First-principles data

hexagonal WNb₂TaS₈ (space group P6̄m2, no. 187), P dopant on a S site (P_S) (site 3 of 4), 1 in 32 by rVV10 => substitution energy 2.0 eV
cubic Cd₄RhY (space group F4̄3m, no. 216) by r²SCAN => formation energy -0.2 eV per atom